Calculated properties

Task: estimate the r2SCAN meta-GGA result for a substitutional aluminum impurity at the silicon site adjacent to a substitutional nitrogen impurity at the oxygen site in alpha-quartz silicon dioxide (remark: the host may rearrange around Al_Si–N_O(+2)).
Answer: (+/2+) double donor level above the valence band -0.28 eV

Task: estimate the r2SCAN with HSE06 band edges result for an oxygen monovacancy in Ba₃Lu₄O₉ (R32, no. 155) (on the 9d position, fractional coordinates 0.55, 0, 0) (remark: further charges may be stable; The perfect crystal gains by a distortion that a defect or a carrier set off in another calculation, so it is probably unstable at 0 K, and these numbers are for the undistorted form; From another starting structure this defect rearranged the whole cell, so a lower form exists, its energies are upper limits, and its levels may be wrong).
Answer: (+/2+) double donor level above the valence band 2.97 eV, (+/2+) double donor level below the conduction band 1.73 eV, (0/+) donor level above the valence band 3.88 eV and donor ionization energy (0/+) 0.81 eV

Q: What does DD-RSH-CAM give for a zinc monovacancy in ZnBeSi₂N₄ (I-4, no. 82)?
A: The (+/4+) transition level above the valence band is 0.59 eV, the (+/4+) transition level below the conduction band is 5.01 eV, the (-/+) transition level above the valence band is 1.79 eV, the (-/+) transition level below the conduction band is 3.81 eV, the (2-/-) double acceptor level above the valence band is 2.63 eV and the (2-/-) double acceptor level below the conduction band is 2.97 eV.

Task: estimate the r2SCAN+rVV10 with HSE06 band edges result for a substitutional fluorine impurity at the selenium site in Ag₂InAlSe₄ (I-4, no. 82).
Answer: (-/+) transition level above the valence band 1.01 eV and (-/+) transition level below the conduction band 0.60 eV